originally adsorbate-free amorphous HfO2 following an uptake of 10.0 HF per nm², removal of one surface atom as H2O(g), 1.20 nm² slab cell | r²SCAN+rVV10 (remark: not checked against measurements; a rebuilt layer, which a real surface needn't reach; an upper bound; one patch of a glass that a learned potential made) | ΔE_removal at the most favorable site found, with any ligands drawn from the surface 1.32 eV
a-InGaZnO4 (low density, 4.75 g/cc), O atom (bonded to 3 In and 1 Zn at 2.07 to 2.27 Å), undefected host, quenched structure no. 1 | r²SCAN with semicore states (remark: such values missed their lab check; a learned potential made the glass; the sign means little, as η is near 1) | electric quadrupole coupling constant C_Q of the O-17 nucleus -3.04 MHz
Au_4 on the α-cristobalite SiO2(101) surface, surface F concentration 4.9 nm⁻², lowest-energy structure found, unreacted with the surface | HSE06+D3(BJ)//r²SCAN+rVV10 (remark: the same calculation in r2SCAN+rVV10 missed its lab check) | energy gain per atom on clustering of isolated adatoms (positive if clustering is favourable) 1.40 eV | mean adsorption energy per atom relative to free atoms (positive = exothermic) 1.65 eV | ΔE of fission into supported clusters of size 2 and 2 1.19 eV
3C-carborundum, O_{C}, lowest-energy configuration for each charge state | HSE (remark: not checked against measurements) | formation energy relative to the unstrained crystal at -1.5% hydrostatic volume strain, charge +1, Fermi energy at the valence band edge -25 meV | formation energy relative to the unstrained crystal at +1.5% hydrostatic volume strain, charge +1, Fermi energy at the valence band edge 22 meV | E_f(ε) − E_f(0) for charge state q = +1 with E_F at the VBM, biaxial strain ε = -2% in the (001) plane, most favorable orientation 5 meV | E_f(ε) − E_f(0) for charge state q = +1 with E_F at the VBM, biaxial strain ε = +2% in the (001) plane, most favorable orientation 151 meV | change in defect formation energy at -1% strain under uniaxial stress along [110] for charge state +1, most favorable orientation, Fermi level at the VBM 50 meV | change in defect formation energy at +1% strain under uniaxial stress along [110] for charge state +1, most favorable orientation, Fermi level at the VBM 40 meV
Si(100) (2×1) reconstructed surface with every dimer atom capped by one H, tetrakis(ethylmethylamido)hafnium adsorbed, in-plane cell area 1.18 nm² | r²SCAN+rVV10 | minimum N(molecule)–H(surface) distance 2.64 Å
amorphous 3:1:2 indium-gallium-zinc oxide, In atom (bonded to 6 O; 3.56 Å from the defect) at an O vacancy holding one H (charge +1; as H on metal; the missing O was bonded to 2 In, 1 Ga and 1 Zn; nearest metals Zn at 2.0 Å, In at 2.1 Å, Ga at 2.3 Å, In at 2.5 Å and Zn at 3.2 Å) | HSE06 on r²SCAN geometries (remark: such values missed their lab check, which had only other elements; a learned potential made the glass) | C_Q(¹¹⁵In) -119 MHz
the gas-phase dissociative ionization e⁻ + n-C3F7I → n-C3F7 + I⁺ + 2 e⁻, parent molecule: heptafluoro-1-iodopropane | r²SCAN-D4//ωB97X-D3(BJ) | reaction threshold energy from thermochemistry at 0 K 12.46 eV
reaction AlH2(hfac)* → AlH2* + hfac* on Al-terminated θ-CuAl2(001), hfac: hexafluoroacetylacetonate | rev-vdW-DF2 (remark: this method puts whole depositions too far uphill; the surface itself rearranges) | surface reaction energy ΔE, each adsorbate in its own cell -0.14 eV
the reaction SiHN(CH3)2* → N(CH3)2* + SiH* on Si-terminated CoSi2(111) | RPBE//rev-vdW-DF2 (remark: not checked against measurements) | surface reaction energy ΔE, each adsorbate in its own cell -0.10 eV
gaseous Te(iPr)⁻, singlet, anion of: isopropyltellurium | ωB97X-D3(BJ) | central atom–ligand distance d(Te–C) 2.170 Å
aqueous conversion of [Ce(NO3)(H2O)8]²⁺ (capped square antiprismatic, doublet, ligand bound by 1 O) to [Ce(NO3)(H2O)6]²⁺ (dodecahedral, doublet, ligand bound by 2 O), balanced by liquid water; ligand, in any protonation state: nitrate | ωB97M-V/SMD//B3LYP-D4 with no outer waters (remark: not checked against measurements) | standard Gibbs free energy change at 25 °C -9.9 kJ/mol
atomic O adsorbed on clean Re(0001), 0.95/nm² coverage | RPBE | minimum O-Re distance between adsorbate O and surface Re 2.04 Å
N dopant at the O site of amorphous In-Ga-O with cation ratio In:Ga = 3:1, O site originally coordinated by two Ga (1.89, 1.98 Å) and two In (2.15, 2.45 Å), Fermi level at the CBM, relative to ½N2 and ½O2 | HSE (remark: a learned potential made the glass; not checked against measurements, and a related check on crystals missed; one site in one model) | formation energy in charge state +1 4.69 eV | formation energy in charge state -1 4.06 eV
a 5-layer stack of MoS2 in AbA BcB AbA CaC AcA stacking, sites lettered from the bottom, anions in capitals | optB86b-vdW (remark: not checked against measurements) | change in average atomic-site electrostatic potential from layer 1 to layer 2 (numbered from the bottom up) -48.6 mV | change in average atomic-site electrostatic potential from layer 2 to layer 3 (numbered from the bottom up) 57.8 mV | change in average atomic-site electrostatic potential from layer 3 to layer 4 (numbered from the bottom up) 57.9 mV | change in average atomic-site electrostatic potential from layer 4 to layer 5 (numbered from the bottom up) -7.9 mV
GaP (001) (2x4 mixed-dimer reconstruction, otherwise clean), reaction CH3* + H* → CH4(g) (recombinative desorption) at the two atoms of one dimer (Ga-CH3 and P-H), in-plane supercell area 2.36 nm² | HSE06-D3(BJ)//r²SCAN+rVV10 (remark: not checked against measurements; the surface rearranged as it relaxed) | energy of reaction to the separated products 0.20 eV | energy of reaction to the adsorbed products (desorption not included) 0.05 eV | energy of desorption of the gaseous product 0.15 eV
clean Si0.25Ge0.75(001)-(2×1) surface of a layer commensurate with the silicon lattice (−3.0% in-plane strain), reaction PH3(g) → PH2* + H* (dissociative adsorption) at the two atoms of one dimer (bare Si and bare Si), in-plane supercell area 2.36 nm² | r²SCAN+rVV10 (remark: one random arrangement of the alloy) | difference in zero-point energy between the transition state and the adsorbed state -0.10 eV | zero-point vibrational energy (ZPVE) correction to the TS energy, relative to the separated reactants -0.01 eV | ZPE(adsorbed state before reaction) − ZPE(separated reactants) 0.10 eV | ZPE(product) − ZPE(separated reactants) 0.06 eV
initially clean α-MoO3(010) surface after adsorption of 3.1 HF molecules per nm², 1.29 nm² slab cell | r²SCAN+rVV10 (remark: the slab may be too thin) | back-bond scission count per cell 0.0
Ru (0001), bare, reaction [C6H17N2Si]* + Ru(tmm)(CO)3 → [C6H17N2Si]Ru(tmm)(CO)2* + CO (Ru(tmm)(CO)3 = tricarbonyl(trimethylenemethane)ruthenium) at a full inhibitor layer of bis(dimethylamino)dimethylsilane (bound by SiMe2(NMe2)2 → SiC6H17N2* + ½ H2; 1.9 per nm²), in-plane cell area 1.57 nm² | rev-vdW-DF2//r²SCAN+rVV10 (remark: not checked against measurements; an unconfirmed saddle) | apparent barrier (transition state vs. separated reactants) 1.51 eV | E_a from the adsorbed state 1.91 eV
LaGaBi2 (space group P6/mmm), r2SCAN structure | LAK + Boltzmann transport with a constant mean free path (remark: not checked against measurements; without dispersion, so weakly bound layers or chains may lie too far apart) | [ρ(B) − ρ(0)]/ρ(0) (orbital, B ⊥ J, mean of three axes, Bλ = 100 T nm) 9.7 % | [ρ(B) − ρ(0)]/ρ(0) (orbital, B ⊥ J, mean of three axes, Bλ = 1000 T nm) 180 % | orbital Δρ_∥/ρ_0 averaged over three axes at Bℓ = 100 T·nm 5.5 % | orbital Δρ_∥/ρ_0 averaged over three axes at Bℓ = 1000 T·nm 62 %
CH2CH* + O* → C2H2* + OH* on Mo(111) | optB88-vdW//rev-vdW-DF2 (remark: the same calculation in rev-vdW-DF2 missed its lab check) | transition-state energy relative to the separately adsorbed reactants 1.05 eV
antipolar orthorhombic (Pbca) HfO2 with Nd on 12.5% of the cation sites and compensating vacancies on 3.12% of the O sites, stress-free, one quasi-random Hf28Nd4O62 cell | DFT-LDA (remark: not checked against measurements) | shortest pseudocubic lattice parameter 5.038 Å | intermediate pseudocubic lattice constant 5.090 Å | longest cell edge in the pseudocubic setting 5.169 Å
substitutional N at the O site in amorphous ZrO2 between two Pt(111) electrodes, 1.0 Å from the outermost atomic plane of the electrode at interface 1, coordinated by 1 Pt and 3 Zr, 9.9×10¹³ cm⁻² | r²SCAN (remark: one site in one model; the defect moves or rebonds away from this site) | defect-to-electrode electron transfer (Bader charge analysis) 0.07 | shortest bond length of the N atom, to Pt 1.96 Å | net atomic charge of N from Bader analysis -0.91 e
MeOH adsorbed on θ-TaN(0001), with a full layer of NH in the places of the next N, coverage 1.12 per nm², intact | r²SCAN+rVV10 (remark: an idealized termination) | adsorption-induced deformation energy of the surface 0.05 eV | molecular deformation energy on adsorption 0.00 eV | interaction energy of adsorbate and substrate frozen in their adsorbed geometries -0.48 eV | nonlocal dispersion contribution to the adsorption energy -0.18 eV | ΔZPE of adsorption 0.04 eV | maximum adsorbate vibrational wavenumber (harmonic approximation) 3645 1/cm
wurtzite ZnO (space group P63mc), Sn on Zn's site next to a vacancy of Zn, charge +1, spin 1/2, about C1 symmetry, nucleus: Zn with 4 O at 1.97 to 1.98 Å, 3.55 Å from the atom with the most spin | HSE (remark: the isotropic part lacks core polarization) | smallest-magnitude principal value of the ⁶⁷Zn hyperfine tensor -1.70 MHz | principal component of A(⁶⁷Zn) with the second-largest absolute value -1.88 MHz | ⁶⁷Zn HFC tensor eigenvalue of greatest magnitude -2.10 MHz